Computed values

compound & space group & case & method & remark & result & experiment \\
\hline
CS$_{2}$ (carbon bisulfide) & P4$_{2}$/mnm & - & rVV10 & doubtful & hole effective mass m$_{h}$* harmonically averaged over directions 1.029 m_0 & - \\
CoPt6Ni & P4/mmm & - & PBEsol & - & atomic volume 14.0 Å3/atom & - \\
Cd4TaNbO9 & P3c1 & - & BEEF-vdW & - & m$_{e}$* 0.40 m_0 & - \\
RuW & Pm-3m & - & PET-OMat-S (machine-learned potential) & doubtful: the cell is unstable against strain in DFT & elastic stiffness constant C$_{11}$ 22.19 GPa; elastic stiffness constant C$_{12}$ 401.9 GPa; elastic stiffness constant C$_{44}$ 65.20 GPa & - \\
AgY$_{3}$O & P4/mbm & at the lattice parameters of Y$_{3}$CuO & r²SCAN & - & mean density of states in a window of roughly ±0.2 eV centred on E$_{F}$ 0.631 states/eV per atom & - \\
CdLi$_{2}$Si & F-43m & - & RPA@r2SCAN & - & ΔE$_{f}$ -0.21 eV atom⁻¹ & - \\
AgPt$_{5}$P & P4/mmm & - & PBEsol & - & elastic stiffness constant C$_{33}$ 325.2 GPa; elastic stiffness constant C$_{44}$ 58.07 GPa; Poisson's ratio (Hill) 0.376; longitudinal sound speed in the polycrystalline material 4.314 km/s; v$_{t}$ (polycrystal) 1.921 km/s; Debye temperature (elastic) 260.4 K & - \\
LiNbO3-type zinc metatitanate & R3c & - & rigid-ion Morse (force field) & - & atomic volume 10.1 Å3/atom & - \\
NiCr$_{2}$Ge & P4/mmm & - & PBEsol & - & atomic volume 11.5 Å3/atom & - \\
Pb$_{2}$Nb$_{3}$Ti$_{3}$ & R32 & - & PBEsol & - & computed E$_{g}$ 0.00 eV & - \\
Rb & Im-3m & - & PBEsol & - & cell length a 5.562 Å; mass density 1.650 g cm⁻³; ⟨d$_{NN}$⟩ 4.817 Å; smallest separation between any rubidium atom and another atom 4.817 Å & a = 5.703 Å (α, cI2, 298 K), density 1.53 g/cm³ (cubic) \\
W3S5Se & P3m1 & - & GFN1-xTB (tight binding) & doubtful: it relaxed to a cell whose proportions differ from the given one's by over 8% & hole effective mass m$_{h}$* harmonically averaged over directions 0.715 m_0; isotropic shear modulus μ (Hill approximation) 39.85 GPa; E$_{VRH}$ 98.29 GPa; elastic stiffness constant C$_{11}$ 205.0 GPa; elastic stiffness constant C$_{12}$ 36.49 GPa & - \\